DFT results

| Formula | Theory | Remark | Result |
|---|---|---|---|
| Sr4As2O (001) (I4/mmm)/Si (111) (Fd-3m) interface, fit 2 | r2SCAN+rVV10 with HSE06 band edges | - | barrier height for holes going from Sr4As2O to Si -0.870 eV; barrier height for electrons going from Si to Sr4As2O -0.238 eV |
| WSe2 (0001) (P63/mmc)/KAs (010) (P212121) interface | r2SCAN+rVV10 with HSE06 band edges | - | barrier height for holes going from WSe2 to KAs -0.998 eV; barrier height for electrons going from KAs to WSe2 -0.928 eV |
| HfO2 (100) (P42/nmc)/ScNiSb (110) (F-43m) interface | r2SCAN+rVV10 with HSE06 band edges | - | barrier height for holes going from HfO2 to ScNiSb -4.95 eV; barrier height for electrons going from ScNiSb to HfO2 0.997 eV |
| SiC (110) (F-43m)/KAs (001) (P212121) interface | r2SCAN+rVV10 with HSE06 band edges | - | barrier height for holes going from SiC to KAs -1.65 eV; barrier height for electrons going from KAs to SiC -0.776 eV |
| Pca21 ZrO2(110) on Cmcm Gd3NbO7(100), fit 2 | r2SCAN+rVV10 with HSE06 band edges | 4f levels left out | barrier height for holes going from ZrO2 to Gd3NbO7 -0.711 eV; barrier height for electrons going from Gd3NbO7 to ZrO2 0.531 eV |
| CuBS2 (101) (I-42d)/SrO (100) (Fm-3m) interface | r2SCAN+rVV10 with HSE06 band edges | - | barrier height for holes going from CuBS2 to SrO 1.17 eV; barrier height for electrons going from SrO to CuBS2 -0.865 eV |
| P21/c PrCuS2(001) on I-42d CuGaS2(101) | r2SCAN+rVV10 with HSE06 band edges | 4f levels left out | barrier height for holes going from PrCuS2 to CuGaS2 -0.509 eV; barrier height for electrons going from CuGaS2 to PrCuS2 -0.636 eV |
| P-3m1 La2O2Se(01-11) on P4mm BaTiO3(100) | r2SCAN+rVV10 with HSE06 band edges | - | barrier height for holes going from La2O2Se to BaTiO3 1.54 eV; barrier height for electrons going from BaTiO3 to La2O2Se 1.51 eV |